DFT results

| compound | symmetry | system | theory | WF [eV] |
|---|---|---|---|---|
| WCr | - | (001)-oriented film, ~12 Å thick | DFT (PBEsol) | 4.4 |
| Co4Ni | C2/m | (100) surface, 7.1 Å film | vdW-DF2 | 4.5 |